First-principles data

1. Ca8Nb7O20(PO6)(O2)3 (P1): r2SCAN magnetic moment 0.00 μB per atom
2. PtTl (P63/mmc): r2SCAN magnetic moment 0.00 μB per atom
3. tetragonal BTO (P4mm): r2SCAN+rVV10 magnetic moment 0.00 μB per atom
4. Zn2Co3O8 (P63mc): r2SCAN+U magnetic moment 0.00 μB per atom
5. FeRh7 (Fm-3m): r2SCAN magnetic moment 0.00 μB per atom
6. TiAl31Bi16Sb16 (C2): r2SCAN+rVV10 (remark: the magnetic order is undecided) magnetic moment 0.02 μB per atom
7. scheelite-type zirconium germanate: r2SCAN magnetic moment 0.00 μB per atom
8. Zn2Te3O8 (C2/c): r2SCAN+rVV10 magnetic moment 0.00 μB per atom
9. Ca3UO6 (P21/c): r2SCAN magnetic moment 0.00 μB per atom
10. ScInS3 (I41/amd): HSE06+D3 magnetic moment 0.00 μB per atom
11. α-lithium boron nitride: r2SCAN magnetic moment 0.00 μB per atom
12. Al2MoO6 (P42/mnm): r2SCANh magnetic moment 0.00 μB per atom